DFT results

[PET-MAD-S 1.6 (machine-learned potential)] orthorhombic Cu₃VSe₂S₂ (space group Cmm2): enthalpy of mixing ΔH_mix from the P4̄3m end members Cu₃VS₄ and Cu₃VSe₄ = -3.069 meV per atom